Cd3BeTe4 (space group I-42m), self-trapped hole / r2SCAN+rVV10 (remark: no self-trapped carrier was found) / energy gain upon self-trapping: 0.00 eV